Calculated properties

When trigonal Hg6S5Se (No. 156) is calculated with Stillinger-Weber (force field) (remark: without LO-TO splitting), the maximum zone-center phonon frequency (no LO-TO splitting) is 347 cm-1. We ran r2SCAN on MoSi2-type Au2Al (No. 139) (remark: without LO-TO splitting) and found that its maximum zone-center phonon frequency (no LO-TO splitting) is 194 cm-1.